amorphous Ga-Zn oxide (Ga:Zn = 1:5), O atom (bonded to 1 Ga and 3 Zn at 1.85 to 2.04 Å), defect-free, quenched sample 5 by LAK on r2SCAN geometries (remark: such values missed their lab check; a learned potential made the glass) => ¹⁷O quadrupole coupling constant (C_Q) -2.27 MHz
amorphous oxide of In and Ga in the atomic ratio 3:1, O atom (bonded to 2 In and 1 Ga at 1.90 to 2.29 Å), non-defective cell, melt-quench realization 6 by r2SCAN with semicore states (remark: such values missed their lab check; a learned potential made the glass) => ¹⁷O quadrupole coupling constant (C_Q) 4.74 MHz